{"formula": "interstitial oxygen near the interface between amorphous La2O3 and the underlying amorphous SiO2", "case": "a-La2O3 side, 5.3 Å from interface 1, nearest neighbors 3 La and 1 O (q = +2), 4 La (q = -2)", "xc": "TASK", "remark": "one site in one model; includes a wider rearrangement of the stack; the defect moves or rebonds away from this site; the same calculation in HSE06 missed its lab check", "thermodynamic transition level ε(0/-2) relative to the valence band maximum of amorphous La2O3 [eV]": 0.69}